Calculated properties

Sr2MnMoO6 [P21/c] | r2SCAN+U | net magnetic moment 0.0 μB per atom
monoclinic MgIr5Ag2 intermetallic [P2/m] | r²SCAN | volume 15 Å³ per atom